MACE-MPA-0 (machine-learned potential) predicts that TlScO2 (Ima2) has a ΔH_f of -2.45 eV/atom.

PET-MAD-S 1.6+D3(BJ) (machine-learned potential) gives C4H8N2O2Se (P-1) (uniaxial strain ε = +1.5% along [010]) an average volume per atom of 9.7 Å3/atom.

DFT-PBEsol predicts that Pd2NiSi4 (C2/m) (remark: doubtful: it relaxed to a cell whose proportions differ from the given one's by over 8%) has an elastic constant C33 of 288.0 GPa, an elastic constant C44 of 58.23 GPa, a polycrystalline Poisson's ratio ν (Hill average) of 0.371, a longitudinal wave velocity of the polycrystalline aggregate of 5.901 km/s, a v_t (polycrystal) of 2.671 km/s and an elastic Debye temperature θ_D of 366.8 K.

SCAN gives Ir5Al6 (Immm) (remark: doubtful: it includes the strain energy of another functional's geometry) a ΔH_f of -1.12 eV/atom.

DFT (LDA) gives KSbF6 (Fm-3m) (uniaxial strain ε = +0.5% along [001]) an E_strain of -0.135 meV atom⁻¹ and a uniaxial stress (tension positive) of 0.289 GPa.

BEEF-vdW predicts that KMnBiCl6 (P312) (ferromagnetic (10-10) planes stacked antiferromagnetically) has a maximum local spin moment of 4.484 μB.

PET-OMAD-S (machine-learned potential) predicts that Ga4As3Sb (P-43m) has an average volume per atom of 24.1 Å3/atom.

PET-OMAD-S (machine-learned potential) predicts that ordered Cd0.8Hg0.2S0.2Te0.8 (R3m) has a Hill-averaged shear modulus G_H of 13.10 GPa, an aggregate Young's modulus Y (VRH) of 35.59 GPa, an elastic constant C11 of 62.91 GPa, an elastic constant C12 of 31.61 GPa, an elastic constant C13 of 30.42 GPa and an elastic constant C33 of 67.11 GPa.

DFT-HSE06 gives CaGe2P2 (R-3m) (-0.8% biaxial strain in the (0001) plane) a calculated E_gap of 0.00 eV.

EAM (force field) predicts that FePt6Au (P4/mmm) has a bulk modulus of 261 GPa.

DFT-r2SCAN predicts that Cd2HgS3 (I4/mmm) (remark: doubtful) has a ΔH_f of -0.48 eV/atom.

DFT-r2SCAN predicts that Rb2K2MgBi2 (R-3m) (lattice parameters set to Rb2K2CdBi2 values) has a direction-averaged hole mass m_h (harmonic mean) of 1.413 m_e.

MN15-L gives Fe3Pt2Pd5 (P4/mmm) a magnetic moment of 1.16 Bohr magnetons per atom.

PBEsol+DMFT predicts that Mn2CoInN (P4/mmm) ((001) in-plane biaxial strain of +1%) has a highest long-lived on-site d-electron moment in the paramagnetic (PM) phase of 2.332 μB and a largest instantaneous d-shell magnetic moment of 2.849 μB.

DFT-HSE06 gives LiCd2ScTe4 (I-42m) a calculated E_gap of 2.51 eV.

BLYP gives CaHfN2 (Pmmn) a direction-averaged hole mass m_h (harmonic mean) of 0.619 m_e, a Hill-averaged shear modulus G_H of 28.98 GPa, an aggregate Young's modulus Y (VRH) of 80.24 GPa, a polycrystalline Poisson's ratio ν (Hill average) of 0.384 and a longitudinal wave velocity of the polycrystalline aggregate of 4.977 km/s.

SevenNet-0 (machine-learned potential) gives WPtNi2Al4 (R3m) a lowest zone-center optical phonon frequency (negative if imaginary) of 53.76 cm-1.

DFT-HSE06 predicts that RuTiTaO6 (P42nm) has a calculated E_gap of 1.71 eV.

optB88-vdW gives In8As3Sb5 (C222) (on the lattice of In8P3Sb5) a density of electronic states g(E) within roughly 0.4 eV on either side of the Fermi level of 0.406 states/eV per atom.

DFT-PBEsol gives BeCd3S2Se2 (R3m) (lattice parameters set to BeZn3S2Se2 values) a calculated E_gap of 1.34 eV.

DFT-PBEsol predicts that Ag3POSe3 (Cm) has a ΔH_f of -0.32 eV/atom.

rigid-ion Morse (force field) predicts that CoGeO3 (R32) (remark: without LO-TO splitting) has a highest Γ-point phonon frequency of 838 cm-1.

HSE12 gives CaHOBr (P63mc) an electron band mass of 0.35 m_e.

DD-r²SCANH predicts that RbNa2MnO4 (I-4) (on the lattice of RbNa2ReO4) has a calculated E_gap of 5.07 eV.

DFT-PBEsol gives Al7P2As3Sb2 (R3m) (remark: doubtful: the gap is so narrow that the bands may be inverted) a direction-averaged hole mass m_h (harmonic mean) of 0.291 m_e.

HSE12s predicts that Ti2TaMoNi2 (P4mm) (remark: without LO-TO splitting) has a highest Γ-point phonon frequency of 267 cm-1.

AM05 predicts that Cu2CdGeSe2Te2 (P1) (P1 atomic arrangement with 67% mixed pairs) (remark: doubtful: it includes the strain energy of another functional's geometry) has a ΔE relative to the C2 configuration of 11.34 meV atom⁻¹.

DFT (LDA) predicts that TaHf7N4 (P3m1) has a density of electronic states g(E) within roughly 0.4 eV on either side of the Fermi level of 0.610 states/eV per atom.

TASK predicts that C4H5BrAtN3 (P-1) (remark: doubtful) has an electron band mass of 7.71 m_e.

WC gives BaBF5 (Pmn21) an average volume per atom of 13.2 Å3/atom.

DFT-r2SCAN gives Cr4Ga (I4/m) (lattice parameters set to Fe4Ga values) a calculated E_gap of 0.00 eV.

optB88-vdW gives Ba2CoB2O6 (R-3m) (+2.4% biaxial strain in the (0001) plane) a spin polarization ratio near the Fermi energy of -99.94 % and a maximum local spin moment of 2.594 μB.